DFT results

Crystal	Symmetry	System	Functional	Remark	Result
Ca3In4Ge2	P31m	neutral Ge interstitial (Ge_i), 27 atoms/cell	HSE12	-	D(E) averaged from about 0.4 eV below to about 0.4 eV above EF 0.281 states/eV per atom
Ga5AlP2As4	P3m1	neutral Ga vacancy defect (VGa) (site 2 of 5), 36-atom supercell, elemental reference states	r2SCAN	doubtful	formation energy E_f 4.5 eV
LaScPd2Ga2	P-3m1	(10-10) surface, 3.8 Å film	mBEEF	-	work function 4.2 eV
CaMn2NAs	Cmcm	neutral Mn-on-As antisite, 30-atom cell, from the pure elements	GAM	doubtful: it includes the strain energy of another functional's geometry	formation energy E_f 3.4 eV
TiV2WSi8	P2	neutral vanadium vacancy defect (Va_V) (10-fold site), 36-atom supercell, elemental reference states	PET-OMAD-S (machine-learned potential)	-	formation energy E_f 3.3 eV
Ba5Al5P	P-6m2	Sr incorporated on the Ba sublattice (SrBa) (9-fold site), 1 out of 15	r2SCAN	-	D(E) averaged from about 0.4 eV below to about 0.4 eV above EF 0.356 states/eV per atom
U2CrN3(010)	Immm	7.4 Å thick film	PBEsol	doubtful	D(E) averaged from about 0.2 eV below to about 0.2 eV above EF 1.195 states/eV per atom; spin polarization near EF 58.04 %; max. atomic spin moment ms 2.166 μB
HfAgGe2	P4/nmm	(100) surface, 5.8 Å film	HSE06	-	work function 4.4 eV
Zr2AuAl2	C2/m	Ga incorporated on the Au sublattice (GaAu), 1 out of 6	SevenNet-0 (machine-learned potential)	-	substitution energy E_sub 0.3 eV
Pd5AgSi	P4/mmm	Cd incorporated on the Ag sublattice (CdAg), 1 out of 4	MS1	-	D(E) averaged from about 0.4 eV below to about 0.4 eV above EF 0.570 states/eV per atom
CaAg4Al8Si	P4mm	neutral Si on the Ag site (SiAg) (site 2 of 4), 28-atom supercell, elemental reference states	LAK	doubtful: it includes the strain energy of another functional's geometry	formation energy E_f -0.1 eV
MoFe2Pt3	P4/mmm	-	r2SCAN	-	D(E) averaged from about 0.4 eV below to about 0.4 eV above EF 0.623 states/eV per atom; spin polarization near EF -27.04 %; max. atomic spin moment ms 3.258 μB
HfTiZr2S8	C2	-	MACE-MPA-0+D3(BJ) (machine-learned potential)	-	volume per atom 21 Å³/atom
BaFeCoP2(100)	I-4m2	5.6 Å thick film	r2SCAN	-	magnetic moment per atom 0.4 μB per atom
YScN2	C2	C substituting for N (site 1 of 3), 1 in 24	PBEsol	-	calculated E_LUMO − E_HOMO 0.000 eV
In2PAs	P3m1	-	HSE06	-	calculated max. energy gap near EF 0.758 eV; calculated E_LUMO − E_HOMO 0.758 eV
Zr3Mn8Al	P3m1	-	r2SCAN	-	D(E) averaged from about 0.4 eV below to about 0.4 eV above EF 0.905 states/eV per atom; spin polarization near EF 12.62 %; max. atomic spin moment ms 2.348 μB
CrAl3	-	(0001) thin film, thickness ≈ 9 Å, Zn substituted for the outermost Al	HSE06	-	magnetic moment per atom 0.9 μB per atom
keatite (silicon(IV) oxide)	P43212	S incorporated on the O sublattice (SO) (site 1 of 3), 1 out of 24	MS-PBEl	doubtful: it includes the strain energy of another functional's geometry	substitution energy E_sub 3.7 eV
Cu5Si (pentacopper silicide)	P-62m	(10-10) slab, 15.2 Å thick film	vdW-DF3-opt2	doubtful: it includes the strain energy of another functional's geometry	surface energy per unit area 1.7 J/m²
TiCo2Al(100)	Imm2	6.2 Å thick film	r2SCAN	-	D(E) averaged from about 0.2 eV below to about 0.2 eV above EF 0.638 states/eV per atom; spin polarization near EF -36.25 %; max. atomic spin moment ms 1.402 μB
ordered Ta0.25Nb0.75Mo	Pmmm	neutral Nb vacancy defect (VNb) (site 1 of 2), 32 atoms/cell	r2SCAN	-	average outward movement of the atoms coordinating the defect site -0.043 angstrom; max. displacement of host atoms 0.047 angstrom
Cs2MgBr4	I4/mmm	-	LDA	-	calculated E_gap 3.8 eV
Rb2CdO2	Pbcn	(010) surface, 9.5 Å film	PBEsol	-	electron affinity χ 2.1 eV
YFe4Si2	P42/mnm	(100) surface, 10.5 Å film	HISS	doubtful: it includes the strain energy of another functional's geometry	surface energy per unit area 2.0 J/m²
PoHgSe2	C2/m	sheet, 2 layers	LDA	-	electron affinity χ 4.5 eV
AuAsTe	C2/m	-	HSE06	-	D(E) averaged from about 0.2 eV below to about 0.2 eV above EF 0.181 states/eV per atom
Ba6Au3Sb2As	Immm	-	r²SCAN+D4	doubtful	conduction-band effective mass 0.18 m_e
Zr6PdTe2	P-62m	-	r2SCAN	-	D(E) averaged from about 0.2 eV below to about 0.2 eV above EF 0.508 states/eV per atom
Zr5Sn3P	P63/mcm	Cd substituting for Sn, 1 in 12	HSE06	-	D(E) averaged from about 0.4 eV below to about 0.4 eV above EF 0.452 states/eV per atom
Co2Zn2Ga(100)	P4/mbm	5.9 Å thick film	PBEsol	-	work function 4.4 eV
TaNbNi2Pt2	Pmm2	-	optB88-vdW	-	D(E) averaged from about 0.4 eV below to about 0.4 eV above EF 0.664 states/eV per atom